Computed values

Calculations on Zn$_4$Se$_3$SF$_4$ [No. 1] with hybrid DFT (HSE06) (remark: doubtful: it includes the strain energy of another functional's geometry) yield a mixing energy relative to ZnSeF and ZnSF in the C2 structure of 2.624 meV/atom.